| Crystal | Symmetry | Case | Theory | Remark | Result |
|---|---|---|---|---|---|
| Al3AuLa | I4mm | - | optB88-vdW | - | DOS within ~0.2 eV of EF 0.270 states/eV per atom |
| AlCaMgSi2 | I-4m2 | - | r2SCAN | - | DOS within ~0.2 eV of EF 0.362 states/eV per atom; intraband plasma frequency ωp (isotropic average) 4.930 eV; intraband plasma energy for polarisation parallel to the basal plane 3.929 eV; bare c-axis plasma frequency ωp,c 6.485 eV; orientation-averaged ρλ product 15.25 10⁻¹⁶ Ω m²; ρλ figure of merit for basal-plane transport 23.10 10⁻¹⁶ Ω m² |
| AsCdCu | P6_3mc | at the lattice parameters of CuZnAs | LAK | - | DOS within ~0.2 eV of EF 0.048 states/eV per atom |
| CdMg3Zn | Imm2 | under 1 GPa | LAK | - | DOS within ~0.2 eV of EF 0.267 states/eV per atom |
| GaHf2Si3 | R-3m | at the lattice parameters of Hf2GaAl3 | PBEsol | - | DOS within ~0.2 eV of EF 0.560 states/eV per atom; intraband plasma frequency ωp (isotropic average) 5.049 eV; intraband plasma energy for polarisation parallel to the basal plane 5.282 eV; bare c-axis plasma frequency ωp,c 4.547 eV; orientation-averaged ρλ product 11.26 10⁻¹⁶ Ω m²; ρλ figure of merit for basal-plane transport 10.40 10⁻¹⁶ Ω m² |
| Mo2NbW | F-43m | - | LAK | - | DOS within ~0.2 eV of EF 0.456 states/eV per atom; Fermi-surface average of vF 7.516 10⁵ m/s |
| Au3Cu | Cmmm | - | HSE03 | - | DOS within ~0.2 eV of EF 0.260 states/eV per atom; Fermi-surface average of vF 12.13 10⁵ m/s |
| Ga4Sn | C2/m | - | PBEsol | - | DOS within ~0.2 eV of EF 0.353 states/eV per atom; intraband plasma frequency ωp (isotropic average) 7.689 eV; orientation-averaged ρλ product 10.08 10⁻¹⁶ Ω m² |
| Ta2NbWCu2 | Cmmm | on the lattice of Ta2NbWRu2 | LDA+SOC | - | DOS within ~0.2 eV of EF 0.626 states/eV per atom |
| TaZr2 | Cmmm | on the lattice of TaNb2 | HISS+SOC | - | DOS within ~0.2 eV of EF 1.275 states/eV per atom |
| Ba2IrO6Zn | Fm-3m | - | PBEsol | not the ground state; doubtful: two programs disagree under PBEsol | DOS within ~0.2 eV of EF 0.382 states/eV per atom; spin polarization ratio near the Fermi energy 36.09 % |
| NbSi2Ti | Immm | at the lattice parameters of TiVSi2 | HSE06 | - | DOS within ~0.2 eV of EF 0.372 states/eV per atom; Fermi-surface average of vF 6.795 10⁵ m/s |